Crystal  Symmetry  Case  Theory  Remark  Minimum interatomic distance r_min for Cl-Cl pairs [Å]  Shortest Cl–Sc distance [Å]  Shortest Cl–Al distance [Å]  Minimum interatomic distance r_min for Sc-Sc pairs [Å]  Shortest Sc–Al distance [Å]  Minimum interatomic distance r_min for Al-Al pairs [Å]
scandium trialuminide  Pm-3m  random substitution of aluminum by chlorine, 5.8 defects per 100 lattice sites, i.e. 8% of the Al sublattice  DFT (PBEsol)  many defects may have changed form on relaxing  2.82  2.54  2.39  3.58  2.77  2.67